First-principles data

| compound | space group | functional | result | lab value |
|---|---|---|---|---|
| SrPbZn2O2S2 | No. 156 | r2SCAN shifted to the HSE06 gap | refractive index at 589 nm (E ⊥ c) 2.46; c-axis refractive index at 589 nm 2.33 | - |
| orthorhombic Cu2ZnSiS4 | - | r2SCAN shifted to the HSE06 gap | RI at 589 nm (along a) 2.57; b-axis refractive index at 589 nm 2.63; c-axis refractive index at 589 nm 2.66 | - |
| Li5AgS3 | No. 15 | r2SCAN shifted to the HSE06 gap | n(589 nm) for E ⊥ bc 2.16; b-axis refractive index at 589 nm 2.18; c-axis refractive index at 589 nm 2.20 | - |
| Ca4P6O19 | No. 2 | r2SCAN shifted to the HSE06 gap | refractive index for 589 nm light polarised at an angle of 55° to the b-axis 1.61; refractive index for 589 nm light polarised at an angle of 48° to the b-axis 1.61; RI at 589 nm (vibration direction 37° from a) 1.62 | - |
| RbYTe2 | No. 194 | r2SCAN+rVV10 shifted to the HSE06 gap | refractive index at 589 nm (E ⊥ c) 2.77; c-axis refractive index at 589 nm 2.56 | - |
| MnHCO3 | No. 14 | r2SCAN+U+rVV10 shifted to the HSE06 gap | RI at 589 nm (vibration direction 11° from a) 1.65; b-axis refractive index at 589 nm 1.73; 589 nm refractive index for polarization 40° off the c-axis 1.83 | - |
| Cs2CaCdP2 | No. 115 | r2SCAN+rVV10 shifted to the HSE06 gap | refractive index at 589 nm (E ⊥ c) 3.04; c-axis refractive index at 589 nm 2.96 | - |
| C7H8ClNO | No. 14 | r2SCAN+rVV10 shifted to the HSE06 gap | b-axis refractive index at 589 nm 1.61; n(589 nm) for E ⊥ bc 1.88; c-axis refractive index at 589 nm 1.92 | - |
| CsRbMoO4 | P21/m | r2SCAN shifted to the HSE06 gap | refractive index (589 nm, nearly ⊥ ab plane) 1.76; RI at 589 nm (vibration direction 8° from a) 1.79; b-axis refractive index at 589 nm 1.79 | - |
| rhombohedral Ba2BiTaO6 | - | r2SCAN shifted to the HSE06 gap | refractive index at 589 nm (E ⊥ c) 2.28; c-axis refractive index at 589 nm 2.26 | - |
| PbS | P63mc | r2SCAN+rVV10 shifted to the HSE06 gap | refractive index at 589 nm (E ⊥ c) 3.79; c-axis refractive index at 589 nm 4.12 | PbS (Fm-3m): refractive index 3.9 (at 589 nm), refractive index 3.91 (average index, visible light) |
| BaSrTi2N4 | No. 99 | r2SCAN shifted to the HSE06 gap | refractive index at 589 nm (E ⊥ c) 2.96; c-axis refractive index at 589 nm 2.85 | - |